Q: What does DFT-PBEsol give for δ-SnAu (space group P6_3/mmc, no. 194) (uniaxial ε_[11-20] = +1%, ε⊥ = 0)?
A: The lowest optical-branch frequency at the BZ center (negative for an imaginary mode) is 51.20 cm⁻¹, the electron-phonon coupling constant λ is 0.495 and the conduction-electron mean free path at 300 K is 10.36 nm.

Task: estimate the MACE-MPA-0 (machine-learned potential) result for Al5Ir4Ti (space group P4/mmm, no. 123).
Answer: lowest optical-branch frequency at the BZ center (negative for an imaginary mode) 57.78 cm⁻¹